PBEsol on r2SCAN+rVV10 geometries run on Mg in place of Ti at the 180° domain wall on (100) in tetragonal BaTiO3, with a and b clamped to SrTiO3, charge -2, defect at (0.5, 0.5, 0.5) of the non-polar parent's cell, one defect per 65 Å² of wall, wall moving held flat (remark: not checked against measurements) finished: activation energy for motion of an equal area of pristine domain wall = 0.335 eV
r2SCAN on r2SCAN+rVV10 geometries run on Si replacing Ga at the 180° (11-20) DW in wurtzite-phase GaN, armchair domain wall, defect charge +1, wall area per defect 114 Å², moving as a flat plane (remark: not checked against measurements) finished: activation energy for motion of an equal area of pristine domain wall = 2.256 eV
r2SCAN on r2SCAN+rVV10 geometries run on La substituting for Zr paired with an O vacancy at the 180° domain wall on (100) in polar orthorhombic (Pca2₁) ZrO2, tetragonal distortion reversed and polar layers not offset, charge +1, defect at fractional (0, 0, 0) and (-0.25, -0.25, 0.25) of the non-polar parent cell, 3-coordinate O site, one defect per 51 Å² of wall, wall migrating with O moving across the cation plane (remark: not checked against measurements) finished: activation energy for motion of an equal area of pristine domain wall = 0.071 eV
r2SCAN+rVV10 run on a vacancy of O at the head-to-tail 90° domain wall on (011) in polar orthorhombic (Pca21) HfO2, a twin that exchanges b and c, by the operation (a,c,b), charge 0, defect at (0.25, 0.75, 0.25) of the non-polar parent's cell, O site 3-fold in one domain and 4-fold in the other, one defect per 74 Å² of wall, wall moving with oxygen staying in its cation tetrahedron (remark: not checked against measurements) finished: activation energy for motion of an equal area of pristine domain wall = 0.069 eV